Calculated properties

Within HSE, MgCdZn3O5 (space group Pna21) is found to have a calculated bandgap of 2.50 eV. Measurements on Ta (Im-3m) find a density of 16600 kg/m³, or 16.6 g/cm³ (at STP) and a cohesive energy of 185 kcal/mol (298 K). Within r2SCAN+rVV10, Ta (space group Pm-3n) is found to have a calculated density of 16.38 g/cm^3, an energy of cohesion of 8.32 eV per atom and an electronic DOS g(EF) of 0.489 per eV per atom.